DFT results

Crystal & Symmetry & Case & Method & Remark & Result \\
\hline
monoclinic HfO2 & - & Cu_Hf center, N↑ − N↓ equivalent to 2 μB at q = -1 and 1 μB at q = -2, higher-lying local minimum at q = -2 & hybrid DFT (HSE06) & the spin is unsure & E(-2/-1) - E_VBM 1.71 eV; E_CBM - E(-2/-1) 4.01 eV \\
β-Si3N4 & P6_3/m, No. 176 & S_N center, N site, CN = 3 (Si), d_avg = 1.73 Å, M = 0 μB (q = +1), 1 μB (q = 0) & hybrid DFT (HSE06) & one charge is never the lowest (negative U) & E(0/+1) - E_VBM 4.17 eV; E_CBM - E(0/+1) 1.60 eV \\